{"formula": "tetragonal LuOBiS2", "sg": "P4/nmm", "xc": "hybrid DFT (HSE06)", "remark": "doubtful: the k-points may have missed a band edge, or a crossing of bands", "theoretical band gap [eV]": 1.21}